Computed values

| formula | symmetry | case | functional | remark | result | observed |
|---|---|---|---|---|---|---|
| Al2GaCa2 | No. 12 | (010) surface plane, 8.9 Å thick layer | r²SCAN | - | average DOS within approximately ±0.2 eV of the Fermi level 0.560 states/eV per atom | - |
| double perovskite TaAlCa2O6 | - | (010) surface plane, 10.8 Å thick layer | r2SCAN+rVV10 | - | E_surf 1.85 J m-2 | - |
| ordered Ga0.4Al0.6P0.6Sb0.4 | No. 44 | - | r2SCAN+SOC | doubtful: it includes the strain energy of another functional's geometry | enthalpy of formation -0.42 eV/atom | - |
| Hf5Mn4Ru | P4/mmm | (110) surface, 6.7 Å film | GGA-PBEsol | - | E_surf 2.39 J m-2 | - |
| CaZn | R-3m | (11-20) surface, 6.5 Å film | GGA-PBEsol | - | average DOS within approximately ±0.2 eV of the Fermi level 0.890 states/eV per atom | - |
| kyanite (Al2SiO5) | No. 2 | manganese-for-aluminum substitution (site 4 of 4), on 1 of 8 sublattice sites | DD-r2SCANH | - | calculated largest energy gap near the Fermi level 5.513 eV; calculated electronic gap between occupied and empty levels 5.513 eV; net magnetic moment of the simulation cell (spin only) 4 μ_B; maximum local spin moment 3.545 μ_B | undoped Al2SiO5 (kyanite, P-1): band gap = 9.4 eV (300 K, normal-incidence specular reflectance) |
| NbZr3HfN5 | No. 160 | - | GGA-PBEsol | - | average DOS within approximately ±0.4 eV of the Fermi level 0.329 states/eV per atom | - |
| Nb5Te4 | No. 87 | nickel-for-niobium substitution (7-fold site), on 1 of 15 sublattice sites | MACE-MPA-0 (machine-learned potential) | - | energy of substitution 0.34 eV | - |
| Mo7WN8 | C2/m | - | r²SCAN | - | cell volume per atom 10.0 Å³ per atom | - |
| AgPt2Sc4 | No. 166 | (0001) surface plane, 14.8 Å thick layer | SevenNet-l3i5 (machine-learned potential) | - | E_surf 0.85 J m-2 | - |
| Rh3Cr | No. 221 | - | PBEsol+DMFT | - | largest long-lived d-shell local moment in the paramagnetic state 1.622 μ_B; largest instantaneous d-shell magnetic moment 2.623 μ_B | - |
| NbNaK2Se4 | No. 121 | (100) surface plane, 12.0 Å thick layer | HISS | doubtful: it includes the strain energy of another functional's geometry | E_surf 0.18 J m-2 | - |